With optB88-vdW//rev-vdW-DF2, we obtain for the reaction Al(C2H5)3* → Al(C2H5)2* + C2H5* on Al-terminated RuAl(100) precovered with 5.6 Cl per nm² (1.07 nm² cell) (remark: the same calculation in rev-vdW-DF2 missed its lab check on clean surfaces' barriers; the search may have missed a lower arrangement of the layer; it binds differently on the clean surface) a transition-state energy relative to that on the clean surface, both referenced to the gas phase of -0.72 eV. With RPBE//rev-vdW-DF2, we obtain for the reaction Ru(CH2CHCHCH2)(PhEt)* → Ru(CH2CHCCH2)(PhEt)* + H* on Ru(10-15) precovered with 5.9 O per nm² (1.69 nm² cell, PhEt: ethylbenzene) (remark: the layer rearranges into a higher form than its reference, and a lower one may exist; the search may have missed a lower arrangement of the layer; it binds differently on the clean surface) a transition-state energy relative to that on the clean surface, both referenced to the gas phase of 2.11 eV. With RPBE//rev-vdW-DF2, we obtain for the reaction N2H4* → 2 NH2* on Ir(111) precovered with 1.9 acac per nm² (1.61 nm² cell, acac: acetylacetonate) (remark: the clean surface's cell may differ in width) a transition-state energy relative to that on the clean surface, both referenced to the gas phase of 0.10 eV. Calculations on the loss of one F atom from adsorbed RhF$_6$ to the Rh(111) surface, leaving RhF$_5$* and F*, at a hydrogen precoverage of 9.9 atoms per nm² (supercell area of 1.01 nm²) with RPBE//rev-vdW-DF2 (remark: it binds differently on the clean surface) yield a transition-state energy relative to that on the clean surface, both referenced to the gas phase of 0.18 eV. With r2SCAN+rVV10//rev-vdW-DF2, we obtain for the decomposition of adsorbed SiH$_2$Cl$_2$ to adsorbed SiHCl$_2$ and adsorbed H on silicon-terminated NbSi$_2$(10$\bar{1}$2) with 13.7 preadsorbed silicon atoms per square nanometer (supercell area of 1.53 nm²) (remark: the same calculation in rev-vdW-DF2 missed its lab check on clean surfaces' barriers; the layer has a lower arrangement that the search missed; the surface itself rearranges; it binds differently on the clean surface) a transition-state energy relative to that on the clean surface, both referenced to the gas phase of 1.09 eV. With RPBE//rev-vdW-DF2, we obtain for the reaction MoCp2Cl2* → Mo(cyclo[CCHCHCHCH])CpCl2* + H* on Mo(110) precovered with 5.7 CH3 per nm² (1.75 nm² cell) a transition-state energy relative to that on the clean surface, both referenced to the gas phase of 2.07 eV. With r2SCAN+rVV10//rev-vdW-DF2, we obtain for the reaction Ti(N(CH3)2)2Cl2* → Ti(N(CH3)2)2Cl* + Cl* on Si-terminated C54-TiSi2(111) precovered with 3.7 N(CH3)2 per nm² (supercell area of 1.36 nm²) (remark: the same calculation in rev-vdW-DF2 missed its lab check on clean surfaces' barriers; the saddle has no imaginary mode on a rigid slab; the surface itself rearranges; the layer rearranges into a higher form than its reference, and a lower one may exist; it binds differently on the clean surface) a transition-state energy relative to that on the clean surface, both referenced to the gas phase of 2.23 eV. With optB88-vdW//rev-vdW-DF2, we obtain for the reaction Cu(hfac)(cod)* → Cu(cyclo[CH2CH2CHCHCH2CHCHCH])(hfac)* + H* on Al-terminated θ-CuAl2(001) precovered with 1.6 hfac per nm² (1.83 nm² cell, cod: 1,5-cyclooctadiene, hfac: hexafluoroacetylacetonate) (remark: the same calculation in rev-vdW-DF2 missed its lab check on clean surfaces' barriers; the barrier may be far too high, as the path may not begin at the reactant's lowest pose; the surface itself rearranges; the layer rearranges into a higher form than its reference, and a lower one may exist; the barrier may be too low, as DFT didn't follow the whole path; it binds differently on the clean surface) a transition-state energy relative to that on the clean surface, both referenced to the gas phase of 1.04 eV.